Task: estimate the transition-state theory on r2SCAN+rVV10 result for Mo(CO)6 adsorbed on a full inhibitor layer of pivalic acid (bound by tBuCOOH + OH* → C5H9O2* + H2O; 3.6 per nm²), less one molecule per cell, on amorphous Al2O3 with 7.2 OH per nm² (1.11 nm² cell) (remark: not checked against measurements; one patch of a glass that a learned potential made; the slab has a lower form; with estimated vibrations).
Answer: Arrhenius Ea for molecular desorption at 250 °C 0.40 eV, log10(ν_des / s⁻¹) for desorption of the intact molecule at 250 °C 16.4, log10 of the first-order rate constant for molecular desorption in s⁻¹ at 150 °C 11.6 and log10 of the first-order rate constant for molecular desorption in s⁻¹ at 250 °C 12.5

Task: estimate the HSE06 hybrid DFT result for an O vacancy with added N near the interface of amorphous Al2O3 on amorphous InGaZn4O7 (0.1 Å into the amorphous Al2O3 from interface 1) (remark: one site in one model; the glass itself may hold the carrier; a lower electronic state wasn't relaxed; includes a wider rearrangement of the stack; this method missed its lab check).
Answer: (+3/+2) charge transition level above the VBM of amorphous InGaZn₄O₇ 0.66 eV

Task: estimate the DFT (PBEsol) result for the band of the bend of OH bonded to two Hf (the 3rd highest in wavenumber of 5 such; 3 modes per cell) on amorphous HfO2 with 6.7 OH per nm² (1.2 nm² cell) (remark: not checked against measurements; one small patch, and a learned potential made the glass; rough, from few k-points).
Answer: IIR per cell (in-plane, x + y) 250 km/mol

Task: estimate the LAK on r2SCAN geometries result for an O atom (bonded to 1 In, 2 Ga and 1 Zn; 3.95 Å from the defect) at an O vacancy (charge 0; the missing O was bonded to 2 Ga and 2 Zn; nearest metals Ga at 1.5 Å, Zn at 1.8 Å, Zn at 1.9 Å, Ga at 2.4 Å and Zn at 3.5 Å) in amorphous InGaZnO4 (cooled at 3 K/ps) (remark: such values missed their lab check; a learned potential made the glass).
Answer: oxygen-17 quadrupolar coupling C_Q -3.16 MHz

Task: estimate the r2SCAN+rVV10 result for octafluorocyclobutane adsorbed on Si0.5Ge0.5(100)-(2×1), with one H on each dimer atom (coverage 0.82 per nm², intact) (remark: not checked against measurements; one random arrangement of the alloy).
Answer: electronic adsorption energy ΔE_ads, exothermic negative -0.31 eV

Q: What does r2SCAN+rVV10 give for wurtzite AlN with Si on 8.33% of the cation sites and C on 8.33% of the anion sites (stress-free, one quasi-random Al44Si4C4N44 cell) (remark: not checked against measurements)?
A: The lattice parameter a is 3.104 Å and the lattice parameter c is 4.974 Å.

Q: What does HSE06-D3(BJ)//r2SCAN+rVV10 give for the etch step (*O)Si(OH)3 + H2O(g) → *OH + Si(OH)4(g) (H2O breaking the last Si-O back bond; once the site has reacted with 2 H2O) on α-cristobalite SiO2(101) with 4.9 single silanols per nm² (1.63 nm² cell)?
A: The lowest unoccupied orbital energy ε_LUMO of the slab relative to E_vac (post-step, any volatile product removed) is -1.34 eV.

Q: What does r2SCAN molecular dynamics give for the recoil ejection of SiCl3 from the surface of Si(100)-(2×1), with one H on each dimer atom, then modified (added HCl: 3.4 per nm²) (kick along the outward normal to the group SiCl3 as a whole, which has 1 Si-Si bond to the surface and whose Si lies 1.19 Å below the highest atom, 1.18 nm² cell at 0 K, one trajectory after a recoil of 4.373 eV)?
A: The restoring force on SiCl₃ at 20.59 fs is 1.95 eV/Å, the restoring force on SiCl₃ at 44.79 fs is 2.10 eV/Å, the restoring force on SiCl₃ at 73.39 fs is 2.11 eV/Å, the restoring force on SiCl₃ at 112.99 fs is 1.77 eV/Å and the restoring force on SiCl₃ at 189.99 fs is 0.26 eV/Å.